DFT results

Q: What does r²SCAN give for Zr4P3O (Cmmm) (+2.4% shear strain between [001] and [010])?
A: The average nearest-neighbor distance is 2.501 Å, the distance from oxygen to the closest atom in its first coordination shell is 2.409 Å and the maximum first-shell bond length around oxygen is 2.510 Å.

Task: estimate the r²SCAN result for Sr3NiN2O (P4/mmm) (on the lattice of Ba3NiN2O).
Answer: average nearest-neighbor distance 2.283 Å and average distance from the Sr site to its first coordination shell 2.826 Å

Q: What does r²SCAN give for Mo1 O4 Sr1 (C2/c, #15) (cell parameters taken from HgMoO$_{4}$)?
A: The average nearest-neighbor distance is 1.877 Å and the mean Sr-site bond distance (CN = 2) is 2.357 Å.

Task: estimate the r²SCAN result for Ga4 Ni3 Pd1 Pt4 (Cm, #8) (cell parameters taken from Ni$_{3}$PdPt$_{4}$Sn$_{4}$).
Answer: average nearest-neighbor distance 2.496 Å and mean Ga-site bond distance (CN = 9) 2.722 Å

Task: estimate the GGA-PBEsol result for Pd3 Rh1 (Pmmn, #59) (remark: doubtful).
Answer: average nearest-neighbor distance 2.712 Å and unit cell dimension c 4.725 Å

Q: What does HSE06 give for MgZnGeSiAs4 (I-4) (+2.4% uniaxial strain along [110], other dimensions held)?
A: The average nearest-neighbor distance is 2.431 Å, the distance from silicon to the closest atom in its first coordination shell is 2.376 Å and the maximum first-shell bond length around silicon is 2.388 Å.

Q: What does GGA-PBEsol give for Co1 Pt3 (P4/nmm, #129) (cell parameters taken from CoMn$_{3}$)?
A: The average nearest-neighbor distance is 2.339 Å and the mean Pt-site bond distance (CN = 12) is 2.488 Å.

Q: What does r2SCAN+D3(BJ) give for In2 Sb2 Se3 Te3 (P2/m, #10) (cell parameters taken from Bi$_{2}$Sb$_{2}$Se$_{3}$Te$_{3}$)?
A: The average nearest-neighbor distance is 2.859 Å and the mean In-site bond distance (CN = 6) is 2.989 Å.